{"formula": "Ga3TeSeS", "case": "2D sheet, biaxial in-plane strain ε = +0.75%", "xc": "r2SCAN", "electron affinity [eV]": 3.83}
{"formula": "molybdenum(IV) telluride", "case": "2D sheet", "xc": "PBEsol", "electron affinity [eV]": 3.84}
{"formula": "HfSeTe", "case": "sheet", "xc": "rVV10", "electron affinity [eV]": 4.77}
{"formula": "ScInSe2Te", "case": "2D sheet", "xc": "AM05", "remark": "doubtful", "electron affinity [eV]": 4.67}